| Compound | Space group | System | Theory | Result |
|---|---|---|---|---|
| Zn3CaSeTe3 | R3m, #160 | under biaxial strain of -1.6% in the (0001) plane | r²SCAN | energy relative to the unstrained structure 4.199 meV per atom; average in-plane stress (tensile positive) -1.424 GPa |
| SnPb2STe2 | P3m1, #156 | - | TPSSh | atomic volume 31.0 Å^3/atom |